{"formula": "CeRu3B2", "sg": "P6/mmm", "xc": "DFT (r2SCAN)", "bulk modulus [GPa]": 240}
{"formula": "AlCa3N3", "sg": "Cmce", "xc": "DFT (r2SCAN)", "bulk modulus [GPa]": 108}
{"formula": "Ti6Nb2Al", "sg": "C2/m", "xc": "DFT (r2SCAN)", "bulk modulus [GPa]": 128}
{"formula": "Ba3GeI2", "sg": "Fddd", "xc": "r2SCAN+rVV10", "bulk modulus [GPa]": 22}
{"formula": "As2PPt4Sr2", "sg": "I-4m2", "xc": "DFT (r2SCAN)", "bulk modulus [GPa]": 117}
{"formula": "F6NiV", "sg": "P-1", "xc": "r2SCAN+U", "bulk modulus [GPa]": 32}
{"formula": "La2PdCuGe2", "sg": "P-6m2", "xc": "DFT (r2SCAN)", "bulk modulus [GPa]": 87}
{"formula": "LaAu6Al", "sg": "P4/mmm", "xc": "DFT (r2SCAN)", "bulk modulus [GPa]": 111}
{"formula": "CaY3Ga2", "sg": "Pmc21", "xc": "DFT (r2SCAN)", "bulk modulus [GPa]": 50}
{"formula": "F6PtSr", "sg": "R-3m", "xc": "DFT (r2SCAN)", "bulk modulus [GPa]": 66}
{"formula": "Mg2PtY", "sg": "Cmcm", "xc": "DFT (r2SCAN)", "bulk modulus [GPa]": 73}
{"formula": "ClHLu", "sg": "R-3m", "xc": "r2SCAN+rVV10", "bulk modulus [GPa]": 40}